Crystal & Case & Method & Remark & Solute segregation energy, referenced to a substitutional site in bulk IrAl (negative values favour segregation) [eV] \\
\hline
Ir-site Cl at the [1-10] symmetric tilt Σ3 (112) grain boundary in CsCl-type IrAl & segregation site: most open Ir, boundary area per solute atom = 0.88 nm² & DFT-r2SCAN & not checked against measurements & 0.00 \\